With DFT (PBE), we obtain for tetragonal FePt2Ni9 (P4/mmm) (-2% uniaxial strain along [001]) a mean lateral strain ε_lat of 0.778 %.
With DFT (PBEsol), we obtain for tetragonal barium metatitanate (P4mm) (-1% uniaxial strain along [001]) a mean lateral strain ε_lat of 0.231 %.
Calculations on trigonal ordered Mg0.25Cd0.75Te (P3m1) (+1% uniaxial strain along [11-20]) with DFT (PBE) yield a mean lateral strain ε_lat of -0.328 %.
Calculations on trigonal ordered Al0.5Ga0.5N (P3m1) (-1.5% uniaxial strain along [1-100]) with DFT (PBE) yield a mean lateral strain ε_lat of 0.361 %.
Calculations on Zr3Si3N8 (R3) (+1% uniaxial strain along [0001]) with DFT (PBE) yield a mean lateral strain ε_lat of -0.289 %.
With DFT (PBEsol), we obtain for rhombohedral Al3NO3 (R-3m) (-1% uniaxial strain along [0001]) a mean lateral strain ε_lat of 0.178 %.
With r2SCAN meta-GGA, we obtain for rhombohedral Zr4MoC5 (R-3m) (+0.8% uniaxial strain along [0001]) a mean lateral strain ε_lat of -0.188 %.
Calculations on rhombohedral Li2BiNbO6 (R3) (+1.5% uniaxial strain along [0001]) with DFT (PBEsol) yield a mean lateral strain ε_lat of -0.429 %.
With r2SCAN meta-GGA, we obtain for rhombohedral InGa2AlSb4 (R3m) (+1.5% uniaxial strain along [0001]) a mean lateral strain ε_lat of -0.292 %.
With DFT (PBEsol), we obtain for trigonal GaAlCO (P3m1) (+2.4% uniaxial strain along [0001]) a mean lateral strain ε_lat of -0.479 %.
Calculations on rhombohedral EuPbTe2 (R-3m) (+1.6% uniaxial strain along [0001]) with DFT (PBE) yield a mean lateral strain ε_lat of -0.553 %.
Calculations on rhombohedral CoNi4Si10 (R-3m) (-2.25% uniaxial strain along [0001]) with r2SCAN meta-GGA yield a mean lateral strain ε_lat of 0.503 %.
Calculations on anti-CdI2-type disilver oxide (+1% uniaxial strain along [11-20]) with DFT (PBE) yield a mean lateral strain ε_lat of -0.365 %.
Calculations on wurtzite gallium monophosphide (P63mc) (+1.6% uniaxial strain along [11-20]) with DFT (PBEsol) yield a mean lateral strain ε_lat of -0.349 %.
Calculations on h-boron nitride (P63/mmc) (+0.75% uniaxial strain along [1-100]) with rVV10 yield a mean lateral strain ε_lat of -0.050 %.
With DFT (PBE), we obtain for PtNi2Cu4 (R3m) (+2% uniaxial strain along [0001]) a mean lateral strain ε_lat of -0.438 %.
Calculations on Ni3Cu (I4/mmm) (-3% uniaxial strain along [110]) with DFT (PBE) yield a mean lateral strain ε_lat of 0.881 %.
With DFT (PBEsol), we obtain for In6AlAs7 (I-4m2) (-1.5% uniaxial strain along [110]) a mean lateral strain ε_lat of 0.544 %.
With DFT (PBE), we obtain for tetragonal Mn2Fe2PtNi5 (P4mm) (+0.5% uniaxial strain along [001]) a mean lateral strain ε_lat of -0.219 %.
With PBE+D3(BJ), we obtain for Mo3ReS5Se3 (P3m1) (+1% uniaxial strain along [1-100]) a mean lateral strain ε_lat of -0.206 %.
Calculations on Mg14AgSb (P-6m2) (-1% uniaxial strain along [0001]) with r2SCAN meta-GGA yield a mean lateral strain ε_lat of 0.197 %.
Calculations on MoHf2C3 (P63mc) (+4.5% uniaxial strain along [11-20]) with DFT (PBEsol) yield a mean lateral strain ε_lat of -2.317 %.
Calculations on GaAlAsSb (P3m1) (-0.5% uniaxial strain along [1-100]) with DFT (PBE) yield a mean lateral strain ε_lat of 0.151 %.
Calculations on Nb2WMoS8 (P-6m2) (+0.5% uniaxial strain along [11-20]) with rev-vdW-DF2 yield a mean lateral strain ε_lat of -0.085 %.